| compound | symmetry | method | remark | result |
|---|---|---|---|---|
| LuMoO3 | #182 | r2SCAN | - | largest atomic moment 1.36 μB; magnetisation 0.00 T; lead of parallel spins over the best other order -73 meV per magnetic atom |
| La2Co2S5 | Pnma | HSE06+D3 | - | largest atomic moment 2.51 μB; magnetisation 0.00 T; lead of parallel spins over the best other order -32 meV per magnetic atom |
| CrGe4 | Pmma | r2SCAN | - | largest atomic moment 2.63 μB; magnetisation 0.00 T; size of the spin polarisation at Fermi level 0.00 % |
| ZrMnB4 | #55 | r2SCAN | - | largest atomic moment 1.83 μB; magnetisation 0.00 T; size of the spin polarisation at Fermi level 0.00 %; lead of parallel spins over the best other order -7.6 meV per magnetic atom |
| NiSb3O6 | #55 | r2SCAN+U+rVV10 | - | largest atomic moment 1.70 μB; magnetisation 0.00 T; lead of parallel spins over the best other order -5 meV per magnetic atom |
| MnAuF3 | #1 | r2SCAN+U | the magnetic order is undecided | largest atomic moment 4.00 μB; magnetisation 0.68 T; size of the spin polarisation at Fermi level 16 %; lead of parallel spins over the best other order 0.0 meV per magnetic atom |
| MnNi4Be2Ga | #123 | r2SCAN | - | largest atomic moment 3.59 μB; lead of parallel spins over the best other order -247 meV per magnetic atom |
| Sc2RhO5 | #63 | r2SCAN | - | largest atomic moment 0.38 μB; magnetisation 0.00 T; lead of parallel spins over the best other order -4 meV per magnetic atom |